F1 N1 Sr2 [Fd-3m], CB electrons / HSE06+SOC / S at carrier concentration 1e+18 cm⁻³ and T = 900 K -518 uV/K / S at carrier concentration 1e+19 cm⁻³ and T = 900 K -322 uV/K / S at carrier concentration 1e+20 cm⁻³ and T = 900 K -149 uV/K
As1 Dy1 S1 [Pnma] / hybrid DFT (HSE06) / intrinsic σ/τ along c at 300 K 3.0 ×10¹⁸ per Ω m s / intrinsic σ/τ along c at 600 K 7.8 ×10¹⁸ per Ω m s / intrinsic σ/τ along c at 900 K 12 ×10¹⁸ per Ω m s
F13 K1 Sb4 [I-4] / DFT (r2SCAN) / K root mean square displacement (1D RMSD) at 0 K 0.071 Å / Sb root mean square displacement (1D RMSD) at 0 K 0.043 Å / F root mean square displacement (1D RMSD) at 0 K 0.073 Å
Cd1 S1 [P6$_{3}$mc] / r2SCAN+rVV10 and r2SCAN / conduction-band Fröhlich electron–phonon coupling constant 0.530 / stabilisation energy of the electron polaron 20 meV / polaron-renormalized electron effective mass 0.17 m_e / α$_{h}$ 1.29 / stabilisation energy of the hole polaron 48 meV / h⁺ polaron eff. mass 1.4 m_e
O12 Sc4 Ti3 [P-1] / DFT (r2SCAN) / energy above the ground-state hull 11 meV atom⁻¹ / cohesive energy of the solid 6.98 eV/atom / calculated density 4.20 g/cm^3
Ni4 Sb4 Ti3 [I-42m] / DFT (r2SCAN) / high-frequency dielectric constant ε$_{∞}$ 20.0 / ε$_{0}$ − ε$_{∞}$ 5.13 / RI 4.47 / birefringence magnitude 0.040 / reflectance in the transparent region below the gap 0.402 / electronic polarizability 41.4 Å³ per formula unit
Cl3 Hg2 K1 O3 S1 [Cmc2$_{1}$] / r2SCAN+rVV10 (remark: without LO-TO splitting) / ω$_{max}$(Γ) 1214 cm-1
B2 ScIr [Pm-3m] / DFT (r2SCAN) / temperature coefficient of resistance (TCR) at 300 K 0.37 % per K / specific electrical resistance at 77 K 0.50 μΩ·cm / electrical resistivity ρ at 300 K of a 8 nm wire oriented along the most favourable of the three axes 31 μΩ·cm / current-weighted electron mean free path at 300 K 110 nm / Drude momentum relaxation time at 300 K 120 fs / electronic thermal conductivity from the Wiedemann–Franz law at 300 K 230 W/(m K)